Computed values

| Formula | Space group | System | Functional | Remark | Result |
|---|---|---|---|---|---|
| hafnium titanium carbide Hf<sub>2</sub>Ti<sub>6</sub>C<sub>5</sub> | Cm | neutral C monovacancy (site 1 of 4), 26-atom simulation cell, with respect to the elemental phases | PET-OMAD-S (machine-learned potential) | - | formation energy E<sub>f</sub> 2.76 eV |
| MnCo5Zn2 | I4/mmm | - | DFT-HSE06 | - | net magnetization 1.54 Bohr magnetons per atom |
| vanadium rhodium arsenide VRhAs | Pnma | - | DFT-r2SCAN | - | net magnetization 0.53 Bohr magnetons per atom |
| ScAgAl | P-62c | - | DFT-r2SCAN | - | mean atomic volume 18.6 A^3/atom |
| lanthanum nickel silver phosphide La<sub>2</sub>Ni<sub>4</sub>AgP<sub>3</sub> | P-4m2 | neutral antisite Ag on the Ni sublattice (site 1 of 3), 30-atom host supercell | DFT-PBEsol | - | near-Fermi-level density of states (DOS, window half-width ≈ 0.4 eV) 0.514 states/eV per atom |
| ordered LuTa<sub>0.5</sub>Nb<sub>0.5</sub>O<sub>4</sub> | P2 | neutral Lu monovacancy (site 2 of 2), 24-atom simulation cell, with respect to the elemental phases | r²SCAN+D3(BJ) | doubtful: it includes the strain energy of another functional's geometry | formation energy E<sub>f</sub> 15.46 eV |
| Mg2GaPN4 | Pmn21 | As substituting for N (site 3 of 3), 1 in 16 | DFT-HSE06 | - | computed maximum gap around the Fermi energy 3.359 eV; computed HOMO-LUMO gap 3.359 eV |
| intermetallic FeCo<sub>2</sub>Ga | Fm-3m | Co-site Sn, 1 in every 16 substituted | r²SCAN+rVV10 | - | substitution energy 2.44 eV |
| strontium rhodium oxide SrRh<sub>2</sub>O<sub>6</sub> | P-31m | neutral Sr self-interstitial, 27-atom simulation cell, with respect to the elemental phases | MS-B86bl | doubtful: it includes the strain energy of another functional's geometry | formation energy E<sub>f</sub> -3.59 eV |
| Ti6CuGa2 | P-62m | - | DFT-r2SCAN | - | formation energy -0.30 eV per atom |
| Ge7Si6C3 | R3m | - | PET-OMAD-S (machine-learned potential) | - | bulk modulus K 97 GPa |
| cadmium cobalt fluoride CdCo<sub>2</sub>F<sub>6</sub> | P-31m | (11-20)-oriented surface, d<sub>slab</sub> = 10.3 Å | HISS | - | highest spin moment of any atom 2.744 Bohr magnetons |
| Cd<sub>6</sub>TeS<sub>4</sub>Se | Cm | - | PET-OMat-S (machine-learned potential) | - | formation energy -0.59 eV per atom |
| ordered Hf<sub>0.5</sub>Zr<sub>0.5</sub>NbN<sub>2</sub> | P-6m2 | neutral N monovacancy (next to 3 Nb and 3 Zr), 32-atom simulation cell, with respect to the elemental phases | DFT-HSE06 | doubtful: it includes the strain energy of another functional's geometry | formation energy E<sub>f</sub> 3.06 eV |
| Ge<sub>2</sub>BiSb<sub>3</sub>Te<sub>8</sub> | Cm | Sb-site Sn (site 2 of 3), 1 in every 9 substituted | r²SCAN+rVV10 | - | substitution energy -0.32 eV |
| Y<sub>3</sub>Sb<sub>2</sub>S | P-3m1 | - | PET-OMat-S (machine-learned potential) | without LO-TO splitting | ω<sub>max</sub>(Γ) 232 1/cm |